Computed values

When the (001) face of TiO2-II (7.3 Å thick) is calculated with r²SCAN, the electron affinity is 4.46 eV. As measured, TiO2 (phase not stated) has an electron affinity of 3.9 eV.
When the (0001) face of phenacite-type Ge3N4 (4.6 Å thick) is calculated with LDA, the electron affinity is 5.72 eV.
We ran revTPSS on the (010) face of orthorhombic In3AsSb2 in Imm2, #44 (13.5 Å thick) and found that its electron affinity is 4.20 eV.
We ran vdW-DF-cx on the (110) surface of SnGe in F-43m (6.5 Å film, hydrogen-capped) and found that its electron affinity is 3.76 eV.
We ran HSE06 on the (11-20) surface of MgZnO2 in P3m1 (8.2 Å film) and found that its electron affinity is 3.12 eV.
We ran LDA on a sheet of SbGaSe2Te in R3m (1 layer) (remark: doubtful) and found that its electron affinity is 4.63 eV.
When the (010) face of orthorhombic gallium aluminum phosphide (GaAlP2) in Pmc21, #26 (20.0 Å thick) is calculated with r²SCAN, the electron affinity is 3.69 eV.
When a sheet of Bi3SbTe6 in Cm (1 layer) is calculated with PBE+D3(BJ), the electron affinity is 4.26 eV.
We ran HSE06@PBE on the (010) face of monoclinic GeSi2N4 in P21/m, #11 (6.0 Å thick) and found that its electron affinity is 4.23 eV.
We ran r²SCAN on the (010) surface of GeSiO4 in P21/c (8.7 Å film) and found that its electron affinity is 5.03 eV.
When an isolated sheet of monoclinic BiSb3Te6 in Cm, #8 (1L nanosheet) is calculated with PBE+D4, the electron affinity is 4.09 eV.
When the (100) face of tetragonal intermetallic In4GaBi5 in I-4m2, #119 (4.8 Å thick) is calculated with WC, the electron affinity is 3.69 eV.